CuMo4NbPt2 (space group P-4m2, #115)
functional: vdW-DF-cx
calculated band gap: 0.00 eV

GeY (space group P2_1/m, #11)
functional: WC
calculated band gap: 0.00 eV
observed: GeY (Cmcm): band gap 0 eV (metallic, no gap)

F3Na3O3W (space group R3, #146)
functional: r2SCAN
calculated band gap: 5.04 eV

InO2Ti4Zn (space group P-6m2, #187), +2.4% biaxial strain in the (10-10) plane, other dimensions held
functional: HISS
calculated band gap: 0.00 eV